Computed values

Interstitial O (charge -2; 3.6 Å into the amorphous InGaZnO4 from the interface; nearest its centre are O at 0.0 Å, Zn at 2.1 Å and In at 2.1 Å) in a stack of amorphous SiO₂ film on amorphous InGaZnO₄ was studied in PBEsol on HSE06 geometries (remark: atoms' shifts narrowly missed their lab check; one small model of the interface; includes a wider rearrangement of the stack), where its defect-induced chemical shift of the oxygen 1s binding energy (initial state, one atom, 3rd highest value among 4 environments at 2.8 Å from the defect centre) equals -0.82 eV, its defect-induced O 1s core-level binding energy shift (initial-state approximation, single atom at 2.8 Å from the defect centre, 2nd highest in value of 4 groups there) equals -0.71 eV, its initial-state O 1s core-electron binding energy shift (ΔCEBE) induced by the defect on one atom lying 2.8 Å from its centre, the highest in value of 4 classes at that radius equals -0.30 eV, its defect-induced initial-state ΔE_B(Ga 2p) for one atom at a distance of 3.0 Å from the defect center equals -0.60 eV, its defect-induced initial-state ΔE_B(O 1s) for one atom at a distance of 3.0 Å from the defect center equals -0.69 eV and its defect-induced initial-state ΔE_B(O 1s) for one atom at a distance of 3.1 Å from the defect center equals -0.35 eV.